According to HSE06 ΔSCF on r2SCAN+rVV10 geometries, a C atom (in C5H13O2Si; bonded to 3 H and C) of the adsorbed product of the step O-H* + Si(nPr)(OMe)3 → O-Si(nPr)(OMe)2* + MeOH on amorphous SiO2 with 4.1 OH per nm² (coverage 0.69 per nm²) (remark: its lab check passed, but had no case like this; one small patch, and a learned potential made the glass; the surface is metastable, as it has a lower form; the product may have lower forms) has a core-level C 1s binding energy (from the vacuum level of the adsorbate-free surface, calibrated to one measured line) of 290.72 eV.
At the r2SCAN ΔSCF on r2SCAN+rVV10 geometries level, a C atom (bonded to 3 H and Si; one of 3 alike) of intact adsorbed SiHMe3 on (110) surface of molybdenum with a 2×1 superstructure of oxygen in threefold hollows at half-monolayer coverage (adsorbate coverage of 0.89 per nm²) (remark: its lab check passed, but had no case like this; at best metastable, as a reacted form is lower; the hole is probably overscreened in this small cell) shows a core-level C 1s binding energy (from the Fermi level, calibrated to one measured line) of 284.23 eV.
According to r2SCAN ΔSCF on r2SCAN+rVV10 geometries, a C atom (in C11H24HfN3, which has no bond to the surface; bonded to 3 H and N; 7.1 Å above the adsorbate-free surface's top heavy atom; one of 5 alike) of reacted HfCp(NMe2)3 (turned into C11H24HfN3 (with H from the slab, with no bond to the surface)) on Ru(0001), with a full layer of H in fcc hollows (coverage 0.99 per nm²) (remark: its lab check passed, but had no case like this; other products may be lower; the hole is probably overscreened in this small cell; a charge-transfer final state, so the main line may lie higher) has a core-level C 1s binding energy (from the Fermi level, calibrated to one measured line) of 287.28 eV.
According to r2SCAN ΔSCF on r2SCAN+rVV10 geometries, a C atom (bonded to H and 2 C, and to Al of the surface; one of 2 alike) of intact adsorbed MgCp2 on bare α-Al2O3(0001) (coverage 0.73 per nm²) (remark: its lab check passed, but had no case like this; partly dissociated, with a bond stretched by over 18%) has a core-level C 1s binding energy (from the vacuum level of the adsorbate-free surface, calibrated to one measured line) of 289.01 eV.
According to r2SCAN ΔSCF on r2SCAN+rVV10 geometries, a C atom (bonded to 2 H, C and S) of intact adsorbed EtSH on bare monoclinic-phase HfO2 (001) substrate (adsorbate coverage of 0.95 per nm²) (remark: its lab check passed, but had no case like this; the surface is metastable, as it has a lower form; at best metastable, as a reacted form is lower) has a core-level C 1s binding energy (from the vacuum level of the adsorbate-free surface, calibrated to one measured line) of 291.00 eV.